DFT results

Formula & Case & Method & Remark & Result \\
\hline
non-crystalline HfO₂ with 6.7 surface OH groups per square nanometer & reaction [C4H9S]* + Y(MeCp)3 → MeCp* + [C4H9S]Y(MeCp)2 (Y(MeCp)3 = tris(methylcyclopentadienyl)yttrium) at a full inhibitor layer of butanethiol (bound by BuSH + OH* → C4H9S* + H2O; 3.3 per nm²), 1.19 nm² cell & HSE06-D3(BJ)//r2SCAN+rVV10 & not checked against measurements; from a constrained structure, not a true saddle; one patch of a glass that a learned potential made & apparent barrier (transition state vs. separated reactants) 0.42 eV \\
bare Ru(0001) slab & reaction Ir(acac)3 → C15H20IrO6* + H* (by C-H scission; Ir(acac)3 = tris(acetylacetonato)iridium), 1.57 nm² cell & rev-vdW-DF2//r2SCAN+rVV10 & r2SCAN+rVV10 missed its lab check on barriers; crowded by its periodic images; the adsorbed molecule has a nearly broken bond & E_a from the adsorbed state 1.04 eV \\